Simulation summary

PBE0-D3(BJ)//ωB97X-D3(BJ) run on the gas-phase dissociative ionization e⁻ + Ta(NEt)F3 → Ta(NEt)F2 + F⁺ + 2 e⁻ (remark: not checked against measurements) finished: 0 K thermochemical threshold energy = 23.79 eV
rev-vdW-DF2 run on loss of one F atom from adsorbed SiF2 to the Ir(211) surface, leaving SiF* and F* (remark: not checked against measurements) finished: ΔE_r (each adsorbed species calculated separately) = 0.07 eV
hybrid DFT (HSE06) run on Bi on Se's site in free-standing monolayer SnSe (puckered) finished: favored charge state with the Fermi energy at the gap centre = -1 e, highest accessible stable charge state q = 1 e, lowest thermodynamically stable charge state = -1 e
r2SCAN+rVV10//rev-vdW-DF2 run on loss of one H atom from adsorbed CH2NH2 to the Ru(10-15) surface, leaving CHNH2* and H* (remark: the same calculation in rev-vdW-DF2 missed its lab check) finished: activation barrier relative to the adsorbed reactant = 0.65 eV
ωB97M-V//PBE0-D3(BJ) run on gas-phase reaction P(OiPr)3 + H2O → P(OH)(OiPr)2 + iPrOH (remark: not checked against measurements) finished: enthalpy change of the reaction at 298 K = 11.8 kJ/mol, G(products) − G(reactants) at 298 K and 1 bar = -1 kJ/mol, G(products) − G(reactants) at 500 K and 1 bar = -11 kJ/mol, G(products) − G(reactants) at 700 K and 1 bar = -22 kJ/mol
B3LYP-D4/C-PCM run on intermediate of the In(OH)2(H2O)-OIn(OH)2(H2O) + Cl⁻ reaction (In–O cleavage, aqueous, In2O3 cluster model), 3 further explicit waters, etchant at 1 mol/L, a path on which the metal first binds the new group; at this point: with the bond whole and a new group other than water on the metal finished: interatomic distance r(In-O) for the bond to the departing group = 2.142 angstrom, length of the new In-Cl bond = 2.514 angstrom, angle between the newly formed bond and the leaving-group bond = 97 deg
DFT (r2SCAN) run on two MnP-type NiSi(010) electrodes joined by 12.3 C atoms per nm², layers listed bottom to top, close-packed directions aligned (remark: an idealized interface; a lower structure may exist) finished: average QTAIM (Bader) charge of the interlayer C atoms = -0.93 e, nearest-neighbor C-Si distance (shortest) = 1.86 angstrom, nearest-neighbor C-Ni distance (shortest) = 1.98 angstrom
ωB97M-V//ωB97X-D3(BJ) run on gas-phase dissociation GaMe2(tBu) → GaMe(tBu) + CH3 (remark: not checked against measurements) finished: bond dissociation energy D_0 = 3.19 eV
transition-state theory on PBEsol with r2SCAN+rVV10's prefactor run on a single Au adatom on one layer of pseudomorphic Au on W(110) (remark: not checked against measurements; the added element's arrangement is assumed) finished: hopping rate per path in the easiest direction at 25 °C = 3.2e+06 s⁻¹, hopping rate per path in the easiest direction at 100 °C = 4.1e+07 s⁻¹, hopping rate per path in the easiest direction at 250 °C = 7.4e+08 s⁻¹, hopping rate per path in the easiest direction at 400 °C = 3.7e+09 s⁻¹
PBE0-D3(BJ)//ωB97X-D3(BJ) run on reaction In(NH2)2(g) + e⁻ → In(NH2)(g) + NH2⁻(g) (remark: not checked against measurements) finished: 0 K thermochemical threshold energy = 0.67 eV
RPBE ΔSCF on r2SCAN+rVV10 geometries run on bare Cu(111), Si atom (in CH3Cl2Si; bonded to C and 2 Cl, and to Cu of the surface) of reacted SiMeCl3 (split into CH3Cl2Si (on Cu) and Cl (on Cu)), coverage 1.14 per nm² (remark: not checked against measurements; other products may be lower) finished: core-level Si 2p3/2 binding-energy shift (relative to Si bonded to C and 3 Cl in gaseous SiMeCl3, after adding the adsorbate-free surface's work function) = -3.46 eV
PBE0-D3(BJ)/SMD//B3LYP-D4 with no outer waters and a literature proton hydration energy run on aqueous-phase deprotonation reaction [Pb(NH2OH)(H2O)5]²⁺ → [Pb(NH2OH)(OH)(H2O)4]⁺ + H⁺, ligand, in any protonation state: hydroxylamine (remark: the same calculation in ωB97M-V/SMD missed its lab check; the method's mean absolute error on like measurements is 4.1 log units) finished: −log₁₀ K_a (T = 25 °C) = 7.6